Computed values

PbZnTe2 in R-3m by DFT (LDA) → volume 27 Å³ per atom